First-principles data

According to r²SCAN, LaMnFeO6 (P312) has an epitaxial strain on Ni(111) (best simple symmetry-preserving lattice match) of 0.2 %.